Compound & Space group & Functional & Remark & Highest Γ-point phonon frequency [cm-1] \\
\hline
NbVPd2 & P4/mmm & r2SCAN & without LO-TO splitting & 241 \\
B$_{4}$NPAs$_{2}$ & Pm & GFN1-xTB (tight binding) & without LO-TO splitting & 843 \\